Computed values

Formula, Symmetry, Case, Functional, Result
Ba3NiO5, I4/mcm, -, hybrid DFT (HSE06), density of states within about 0.4 eV of the Fermi energy 0.111 states/eV per atom; spin polarization near EF -36.83 %; maximum atom-resolved spin moment 2.104 Bohr magnetons
ScY3C2Se2 (11-20), "P3m1, no. 156", film 3.7 angstroms in thickness, DFT (r2SCAN), electron affinity 2.19 eV